First-principles data

SiO2(101) surface in the α-cristobalite phase with a silanol number of 4.9 OH/nm² (single silanols), etch step (*O)3Si(NH2) + H2O(g) → (*O)3Si(OH) + NH3(g) (H2O replacing NH2), 1.63 nm² surface cell by rev-vdW-DF2//r²SCAN+rVV10 (remark: r2SCAN+rVV10 missed its lab check on barriers) => intrinsic activation barrier (referenced to the adsorbed reactants) 1.40 eV, saddle-point energy relative to the separated-reactant asymptote 0.70 eV, backward barrier from the surface-bound products 1.21 eV
(2×1) Si(100) with Cl on every dimer atom, one each, etch step Cl2(g) → Cl (held as an anion, near the surface but with no covalent bond to it) + Cl (on a further Si and a further Si), with the surface's Si-Si parted (the first reaction of Cl2 near the Si-Si back bond of (*Si)SiCl3; once the site has reacted with 2 Cl2), 1.18 nm² surface cell by HSE06-D3(BJ)//r²SCAN+rVV10 (remark: r2SCAN+rVV10 missed its lab check on barriers; a higher saddle may lie on the way; another bond may react more easily; includes the strain of a crowded layer) => ΔE‡ relative to the adsorbed state 1.12 eV, saddle-point energy relative to the separated reactants 0.91 eV, activation energy of the reverse reaction 0.22 eV, effective barrier, defined as the largest rise from any state to a later state 1.12 eV